According to RPBE on r2SCAN+rVV10 geometries, Sr (single atom) / free-standing pristine 1L 1H-MoSe2 (remark: not checked against measurements; assumes that the spin changes freely) has a cross-layer diffusion barrier starting at the landing site of 5.50 eV.

At the r2SCAN+rVV10 level, a free-standing (001) slab of polar orthorhombic (Pca21) HfO2 with 3 cation layers (c as the polar axis, 1×2 slab, 1 O²⁻ removed from the negative side and placed on the positive side in each 52 Å² cell) (remark: the same calculation in HSE06 missed its lab check; it may have no barrier to the lower form; only metastable; the k-mesh can miss a band edge) shows an ionization energy from the bulk VBM at the positive polar surface of 8.65 eV and an ionisation energy from the bulk band edge (polarisation's negative face) of 7.88 eV.

At the PBE0-D4//rev-vdW-DF2 level, the sublimation Rh2(C11H19N2)4(s) → Rh2(C11H19N2)4(g) (C11H19N2 has SMILES CC(C)(C)c1cc(C(C)(C)C)[n-]n1) (C2/c phase, molecular solid, 2 formula units in each primitive cell) (remark: the same calculation in rev-vdW-DF2 missed its lab check on differences between like compounds) shows an energy of sublimation in the static-lattice approximation of 152.6 kJ mol⁻¹, a molar enthalpy of sublimation at T = 298 K of 150.1 kJ mol⁻¹ and a van der Waals (D4) contribution to the static-lattice sublimation energy of 181.3 kJ mol⁻¹.

According to HISS, interstitial O in amorphous In-Zn oxide (In:Zn = 1:5) (at a site where it rests at charge 0 as a peroxide ion, with O bonded to In at 2.19 Å, Zn at 2.32 Å, and O bonded to Zn at 1.99 Å, Zn at 2.02 Å, In at 2.34 Å) (remark: a learned potential made the glass; not checked against measurements, and a related check on crystals missed; a single hole may be bound too weakly; one site in one model; includes a lasting rearrangement of the glass) has an effective two-electron correlation energy (U_eff) of -0.05 eV.

At the ωB97M-V//ωB97X-D3(BJ) level, the gas-phase dissociation ZrCl3(dmp) → ZrCl2(dmp) + Cl (dmp: 3-dimethylaminopropyl) (remark: not checked against measurements) shows a BDE at 0 K of 4.90 eV.

At the LAK ΔSCF on r2SCAN geometries level, an O atom (neighbours Ga at 1.81 Å (which has 5 O), Ga at 1.83 Å (4 O), Zn at 1.92 Å (4 O); 3.01 Å from the defect) at an O vacancy holding one H (charge -1; as H on metal; the missing O was bonded to 2 Ga and 1 Zn; nearest metals Ga at 1.7 Å, Zn at 1.8 Å, Ga at 2.5 Å, Zn at 3.1 Å and Zn at 3.3 Å) in amorphous Ga-Zn mixed oxide with a molar Ga-to-Zn ratio of 1:5 (remark: not checked against measurements; a learned potential made the glass; metals trap two of the electrons, and in HSE06 such forms are almost never as stable as charge +1; without the cell's charged background, about 0.2 eV higher per unit of positive charge) shows a ΔBE(O 1s) relative to the O mean in the defect-free film of -0.37 eV.

According to RPBE, Mo_Al substitution at the (101)[010] STGB in θ-CuAl2 (boundary loaded with 1.08 solute atoms per nm²) (remark: not checked against measurements; a lower structure of the clean boundary exists) has a segregation energy from the same sort of site in bulk CuAl2 (negative if bound) at the most stable site of -0.27 eV.

According to r2SCAN+rVV10//rev-vdW-DF2, the dissociation of adsorbed NH3 into adsorbed NH2 and H on N(CH3)2-precovered Mo(110) (4.5 N(CH3)2 per nm²) (surface cell area 1.12 nm²) (remark: not checked against measurements; the layer rearranges into a higher form than its reference, and a lower one may exist) has an energy change of the surface reaction, each species adsorbed on its own of -1.17 eV.